First-principles data

With HSE06-D3(BJ), we obtain for the band of the Hf-Cl stretch of Cl bonded to Hf (one mode per cell) at the reacting site after the step O-HfCl3* + H2 → O-HfHCl2* + HCl (earlier: HfCl4 binds at O-H and loses Cl as HCl) on α-cristobalite SiO$_2$(101) surface with 4.9 single silanol groups per nm² (1.6 nm² surface cell) (remark: such values missed their lab check in r2SCAN+rVV10; the product may have lower forms) a harmonic vibrational wavenumber ν̃ of 381 1/cm.
With r²SCAN+rVV10, we obtain for (0001)-oriented wurtzite AlN between short-circuited titanium-terminated TiN(111) electrodes (8 cation planes thick, rock-salt TiN strained to fit the film, abrupt single-domain model, with 2/3 N added for each outermost cation at its top interface, polarized away from the top interface) (remark: not checked against measurements; an electrode reconstructed) an out-of-plane zero-field polarization of the structure at the film center, relative to the layered hexagonal phase of 133.4 μC/cm², an electric flux density at the center of the film of 131.9 μC/cm² and an out-of-plane lattice strain in the center of the film relative to bulk under the same in-plane strain of -0.2 %.
With HSE06, we obtain for F on O's site next to Ti on Hf's site in HfZrO4 in Pc (polar orthorhombic phase, Hf and Zr in alternate (001) planes, charge -1, spin 1, on the O site with 2 Hf and 1 Zr at a mean 2.11 Å, about C1 symmetry, nucleus: Zr with 7 O at 2.05 to 2.26 Å, 3.89 Å from the atom with the most spin) (remark: hardly checked against measurements for such a metal; the isotropic part is numerically unsure by about 3 MHz; the isotropic part lacks core polarization) a ⁹¹Zr principal hyperfine coupling constant of smallest magnitude of -0.66 MHz, a ⁹¹Zr hyperfine interaction tensor eigenvalue of second-largest magnitude of -0.75 MHz and a largest-magnitude principal value of the ⁹¹Zr hyperfine tensor of -1.43 MHz.
Calculations on a single Cr adatom at a B step (with a triangular microfacet) of Hf(0001) with RPBE (remark: the same calculation in r2SCAN+rVV10 missed its lab check on metal adatoms) yield a step-foot adsorption energy, E$_{ads}$ = E(slab+atom) − E(slab) − E(atom) of -3.067 eV.
Calculations on the Zn$_{\mathrm{Si}}$–Zn$_{\mathrm{Si}}$ center in Si-I (net spin moment: 2 μB for charge 0, 1 μB for charge -1) with HSE06 (remark: the spin is unsure; such values missed their lab check) yield an emission FWHM at 0 K for electron capture in charge state 0 of 0.07 eV and a full width at half maximum of the emission band at 0 K for hole capture at charge -1 of 0.08 eV.
With r²SCAN+rVV10, we obtain for the band of the symmetric C-H stretch of CH3 bonded to O (2 modes per cell) at the reacting site after the step O-H* + SiPh(OMe)3 → O-SiPh(OMe)2* + MeOH on hydroxyl-terminated α-Al$_2$O$_3$(0001) (15.3 μ-OH/nm²) (1.4 nm² surface cell) (remark: the product may have lower forms) a mean internuclear distance r of the bonds taking part in the stretch of 1.094 Å and a Cartesian force constant of the bonded pair projected onto the bond axis of 29.4 eV/Å².
Calculations on vacancy-mediated migration of Hf in TiB$_2$ in P6/mmm (substituting for Ti, as a complex with a vacant Ti site) with r2SCAN yield a Bader charge on Hf in the most stable configuration of 1.73 e, a magnetic moment of Hf in the lowest-energy state of 0 Bohr magnetons, a relaxation volume in the lowest-energy state of 2.6 Å3, a shortest Hf–B interatomic distance in the most stable configuration of 2.41 Å and a shortest Hf–Ti interatomic distance in the most stable configuration of 3.03 Å.
Calculations on the transition state for diffusion of N into the Pt(111) surface (the most weakly bound atom of an adsorbed layer of 10.6 N atoms/nm² (5 per cell), with the others left on the surface, between its most stable site on the surface and that up to 2.15 Å deep) with rev-vdW-DF2 yield a lower of the two N vibrational frequencies perpendicular to the path (host atoms fixed) of 579 1/cm and a frozen-host vibration frequency of the nitrogen atom for the harder of its two modes transverse to the path of 748 1/cm.